Calculated properties

Ca4MnO5 (I4/m) by r2SCAN+U → elastic constant (C16) -2.7 GPa
Pt2AuGe4 (C2/m) by r2SCAN (remark: elastically unstable) → elastic constant (C44) -3.5 GPa, elastic constant (C55) 26.3 GPa, elastic constant (C66) 27.1 GPa, elastic constant (C15) 29.2 GPa, elastic constant (C25) 11.7 GPa, elastic constant (C35) -4.5 GPa
TaV2Al4 (I4/mmm) by r2SCAN → elastic constant (C11) 267 GPa, elastic constant (C12) 110 GPa, elastic constant (C13) 57.8 GPa, elastic constant (C33) 263 GPa, elastic constant (C44) 94.1 GPa, elastic constant (C66) 140 GPa
LaCu4Ga (Cmmm) by r2SCAN → elastic constant (C11) 153 GPa, elastic constant (C12) 73.6 GPa, elastic constant (C13) 86.3 GPa, elastic constant (C22) 158 GPa, elastic constant (C23) 79.8 GPa, elastic constant (C33) 165 GPa
La2Ni (C2/m) by r2SCAN → elastic constant (C46) -1.1 GPa
Sc2Hf2N3 (C2/m) by r2SCAN → elastic constant (C44) 141 GPa, elastic constant (C55) 116 GPa, elastic constant (C66) 104 GPa, elastic constant (C15) 49.8 GPa, elastic constant (C25) -6.8 GPa, elastic constant (C35) 8.5 GPa
ScZr2 (Cmcm) by r2SCAN → elastic constant (C11) 152 GPa, elastic constant (C12) 46.7 GPa, elastic constant (C13) 50.1 GPa, elastic constant (C22) 146 GPa, elastic constant (C23) 52.3 GPa, elastic constant (C33) 143 GPa
Pd5Al3 (Pbam) by r2SCAN → elastic constant (C11) 280 GPa, elastic constant (C12) 103 GPa, elastic constant (C13) 138 GPa, elastic constant (C22) 265 GPa, elastic constant (C23) 153 GPa, elastic constant (C33) 241 GPa
ScPd7Te2 (I4/mmm) by r2SCAN → elastic constant (C11) 142 GPa, elastic constant (C12) 123 GPa, elastic constant (C13) 119 GPa, elastic constant (C33) 163 GPa, elastic constant (C44) 60.4 GPa, elastic constant (C66) 38.8 GPa
KMn2O4 (P-1) by r2SCAN+U → elastic constant (C45) 1.4 GPa, elastic constant (C46) 3.5 GPa, elastic constant (C56) 4.8 GPa
C12H32Cl2CuN4O8 (P-1) by r2SCAN+rVV10 → elastic constant (C11) 17.7 GPa, elastic constant (C12) 7.7 GPa, elastic constant (C13) 11.3 GPa, elastic constant (C22) 20.2 GPa, elastic constant (C23) 10.1 GPa, elastic constant (C33) 23.5 GPa
RhPt4 (R-3m) by r2SCAN → elastic constant (C11) 398 GPa, elastic constant (C12) 210 GPa, elastic constant (C13) 184 GPa, elastic constant (C33) 376 GPa, elastic constant (C44) 59.5 GPa, elastic constant (C14) -15.3 GPa
Ti4Ni3Ru (P4/mmm) by r2SCAN → elastic constant (C11) 264 GPa, elastic constant (C12) 126 GPa, elastic constant (C13) 155 GPa, elastic constant (C33) 234 GPa, elastic constant (C44) 71.7 GPa, elastic constant (C66) 24.6 GPa
Ga5Sn (Cmmm) by r2SCAN → elastic constant (C11) 58.8 GPa, elastic constant (C12) 50.8 GPa, elastic constant (C13) 48.8 GPa, elastic constant (C22) 73.1 GPa, elastic constant (C23) 43.2 GPa, elastic constant (C33) 79.5 GPa
Nd2O2Se (P-3m1) by r2SCAN → elastic constant (C11) 177 GPa, elastic constant (C12) 78.1 GPa, elastic constant (C13) 69.8 GPa, elastic constant (C33) 181 GPa, elastic constant (C44) 67.7 GPa, elastic constant (C14) -3.0 GPa
AgSnGeS4 (Imma) by r2SCAN → elastic constant (C44) 33.3 GPa, elastic constant (C55) 7.9 GPa, elastic constant (C66) 8.1 GPa
Ca2ZrS4 (Pbam) by r2SCAN → elastic constant (C44) 39.8 GPa, elastic constant (C55) 34.6 GPa, elastic constant (C66) 34.3 GPa
TlPtF6 (R-3) by r2SCAN → elastic constant (C11) 28.1 GPa, elastic constant (C12) 6.8 GPa, elastic constant (C13) 18.0 GPa, elastic constant (C33) 43.1 GPa, elastic constant (C44) 14.5 GPa, elastic constant (C14) 7.1 GPa
Mg2Pd5Au5 (C2/m) by r2SCAN → elastic constant (C46) -0.6 GPa
K3MnCrO8 (R3m) by r2SCAN → elastic constant (C11) 48.6 GPa, elastic constant (C12) 20.6 GPa, elastic constant (C13) 19.1 GPa, elastic constant (C33) 66.0 GPa, elastic constant (C44) 16.1 GPa, elastic constant (C14) -1.2 GPa
SrYAu2Ga2 (P-3m1) by r2SCAN → elastic constant (C11) 152 GPa, elastic constant (C12) 54.7 GPa, elastic constant (C13) 37.7 GPa, elastic constant (C33) 84.5 GPa, elastic constant (C44) 27.5 GPa, elastic constant (C14) 3.8 GPa
K6Co2O7 (P21/c) by r2SCAN+U → elastic constant (C44) 21.2 GPa, elastic constant (C55) 18.1 GPa, elastic constant (C66) 21.5 GPa, elastic constant (C15) 1.9 GPa, elastic constant (C25) 2.7 GPa, elastic constant (C35) 1.9 GPa
CeRh2O5 (Pnma) by r2SCAN → elastic constant (C11) 365 GPa, elastic constant (C12) 132 GPa, elastic constant (C13) 165 GPa, elastic constant (C22) 338 GPa, elastic constant (C23) 171 GPa, elastic constant (C33) 316 GPa
LiBa2AlS4 (P21/m) by r2SCAN+rVV10 → elastic constant (C11) 91.7 GPa, elastic constant (C12) 27.8 GPa, elastic constant (C13) 36.8 GPa, elastic constant (C22) 79.3 GPa, elastic constant (C23) 21.3 GPa, elastic constant (C33) 93.0 GPa